Calculated properties

crystal	symmetry	theory	result
InBF4	Pnma	r²SCAN+rVV10	crystal density 3.78 g cm⁻³; decomposition energy (negative if stable) -97 meV per atom; cohesive energy (E_coh) 4.82 eV atom⁻¹
MoTeSe	Pnma, orthorhombic	r²SCAN+rVV10	shear modulus 30 GPa; E 72 GPa
PtCd	P4/mmm	RPA on RPBE's orbitals, for r²SCAN's lowest face	surface energy γ (RPA) 1.45 J/m2
PbNi6Y12	Im-3, cubic	r²SCAN+rVV10	elongation of the Wulff shape 1; flatness of the minimum-surface-energy crystal shape 1; weighted surface energy of the Wulff shape 1.33 J/m2; formation energy of a 5 nm nanoparticle -0.115 eV atom⁻¹; Wulff shape sphericity Ψ 0.98; A({100})/A_total from the Wulff construction 8.6 %